Simulation summary

1. Ta$_{2}$Mn$_{3}$Fe (P6$_{3}$/mmc, hexagonal): r2SCAN maximum integrated spin magnetization within an atomic sphere 2.25 μ_B, relative energy of the lowest-lying non-altermagnetic spin structure (lowest altermagnet taken as zero) -64 meV per magnetic atom
2. C$_{7}$H$_{10}$FN$_{3}$O$_{3}$S (P$\bar{1}$, triclinic): r2SCAN+rVV10 effective mass of holes at 17° to the ac-plane normal 1.3 m0, hole band mass in a direction inclined at 8° to [100] 2.6 m0